Simulation summary

Crystal	Space group	Case	Method	Remark	Result
In3Al3As4Sb2	P2	Cd substituting for In (next to 2 As and 2 Sb), 1 in 6	WC	doubtful: it includes the strain energy of another functional's geometry	substitutional energy 0.63 eV
Cu4ScY5	P4/mmm	-	PET-OMat-S (machine-learned potential)	-	compression modulus 59 GPa
Au3CuPd2Sn6	P-3m1	(10-10) surface plane, 3.6 Å film	HSE06	-	computed E_g 0.00 eV
AlB8Mg3	P6/mmm	neutral aluminum antisite on the magnesium site (Al_Mg) (site 1 of 2), 48-atom cell, from the pure elements	PBEsol+D3	doubtful: it includes the strain energy of another functional's geometry	ΔE_f -0.08 eV
Ga2InP3	Pmn21	-	r2SCAN	-	lattice parameter along the a axis 3.953 angstrom; unit-cell edge length b 11.94 angstrom; unit-cell parameter c 5.587 angstrom
Al3RhSc3Si2	P-62m	-	r2SCAN	-	density of states N(E) averaged over approximately E_F ± 0.2 eV 0.324 states/eV per atom
Y5Rh2Au	Fmmm	Cd substituting for Au, 1 in 4	HSE06	-	substitutional energy 1.10 eV
AuGaS2	Cc	(010) surface plane, 8.4 Å film	HISS	doubtful: it includes the strain energy of another functional's geometry	surface formation energy 0.30 J m⁻²
Ba2As	-	(100) film, about 10 Å thick, with La for the outermost Ba	LDA	-	density of states N(E) averaged over approximately E_F ± 0.2 eV 0.584 states/eV per atom
Cr2Mo3N5	P-6m2	neutral nitrogen-site vacancy (V_N) (next to 6 Cr), 40-atom cell, from the pure elements	r2SCAN	-	ΔE_f 0.78 eV
MgZn3STe3	Amm2	Se substituting for S, 1 in 4	r2SCAN	-	computed width of the largest electronic gap close to E_F 1.012 eV; computed HOMO-LUMO gap 1.012 eV
AsCu3S4	Pmn21	-	PBEsol	-	density of states N(E) averaged over approximately E_F ± 0.4 eV 0.211 states/eV per atom